thermal ALD recipe for Mo on Mo(110) that doses Mo((CH<sub>3</sub>)<sub>3</sub>CN)2Cl<sub>2</sub> before CH<sub>3</sub>CH<sub>2</sub>OH, doses: 10 Pa for 2 s then 100 Pa for 10 s, with 5 s purges by a mean-field microkinetic model on RPBE//rev-vdW-DF2 (worse than guessing on published processes) (remark: this model missed its lab check; the model has no sink for the precursor's carbon, so any that stays limits growth; no growth of Mo, with solid C favoured; that may be false, as this functional puts deposition too far uphill) => net GPC (Mo, 100 °C) 0.00 atoms/nm², net GPC (Mo, 200 °C) 0.00 atoms/nm²